When D03 Fe3Al ((001)-plane biaxial strain: +2%) is calculated with PBEsol+DMFT, the largest lasting magnetic moment of any d shell in the paramagnetic regime is 2.246 μB and the largest instantaneous d-electron local moment is 2.561 μB.
When orthorhombic Sc2Ni2Sn (Immm, no. 71) is calculated with DFT (PBEsol), the calculated E_gap is 0.0 eV.
When orthorhombic Ga2AlP2As (Imm2, no. 44) is calculated with DFT (PBEsol), the K0 is 80 GPa.
When trigonal Al3PAs2 (P3m1, no. 156) (under 3 GPa) is calculated with PET-OMAD-S (machine-learned potential), the mean atomic volume is 21 Å³/atom.
We ran PET-MAD-S 1.6 (machine-learned potential) on tetragonal Ta5Mo (P4/mmm, no. 123) and found that its K0 is 151 GPa.
When tetragonal Ba3PtO4 (I4/mmm, no. 139) ((001)-plane biaxial strain: +0.5%) is calculated with BEEF-vdW, the elastic strain energy is 0.676 meV atom⁻¹ and the avg. in-plane stress (+ = tension) is 1.336 GPa.
We ran DFT-LDA on monoclinic PbSi3C3Sn (Pm, no. 6) ((001)-plane biaxial strain: -1%) and found that its N(E) within ~0.2 eV of EF is 0.258 states/eV per atom, its elastic strain energy is 2.136 meV atom⁻¹ and its avg. in-plane stress (+ = tension) is -2.328 GPa.
We ran hybrid DFT (HSE06) on orthorhombic CuPSe (Pnma, no. 62) (at the lattice parameters of CuPS) and found that its N(E) within ~0.4 eV of EF is 0.093 states/eV per atom.
When RuPt (P4/mmm) is calculated with hybrid DFT (HSE06) (remark: without LO-TO splitting), the highest phonon wavenumber at q = 0 (without LO–TO splitting) is 207 cm^-1.
When trigonal TaWSe3Te (P3m1, no. 156) is calculated with HSE06+D3(BJ), the N(E) within ~0.2 eV of EF is 0.433 states/eV per atom.
When Al5N2PAs2 (Cm) is calculated with r2SCAN+SOC, the calculated lowest direct band-gap energy E_dir is 1.059 eV.
We ran DFT (r2SCAN) on AlAg2 (I4/mmm) and found that its lowest zone-center optical phonon frequency (negative if imaginary) is 119.7 cm^-1.
When triclinic AlPS2Se2 (P1, no. 1) is calculated with DFT (PBEsol), the electron band mass is 0.64 m_0.
We ran DFT (PBEsol) on cubic La2InCu (Fm-3m, no. 225) and found that its c44 is 17.82 GPa, its Poisson's ratio (Voigt–Reuss–Hill average) is 0.398, its speed of sound (longitudinal, polycrystalline) is 3.134 km s⁻¹, its isotropic aggregate VS is 1.292 km s⁻¹ and its elastic-constant Debye temperature TD is 145.4 K.
We ran DFT (PBEsol) on tetragonal MgCdSn2P4 (I-4, no. 82) and found that its formation energy per atom is -0.2 eV atom⁻¹.
When VSn2I6 (C2/m) is calculated with DFT (r2SCAN), the maximum atom-resolved spin moment is 2.659 μB.